r²SCAN+rVV10 predicts that the reaction Ru(EtCp)2 → C14H17Ru* + H* (by C-H scission; Ru(EtCp)2 = bis(ethylcyclopentadienyl)ruthenium) at a full inhibitor layer of isopropanol (bound by iPrOH → C3H7O* + ½ H2; 3.4 per nm²), less one molecule per cell, on clean (111) facet of Cu (in-plane cell area 1.48 nm²) (remark: the inhibitors move aside, over an unknown barrier) has a Bader charge on the reacting Cu atom in the transition state of 0.19 e, a Bader charge on the reacting C atom in the transition state of -0.28 e and a Bader charge on the reacting H atom in the transition state of -0.07 e.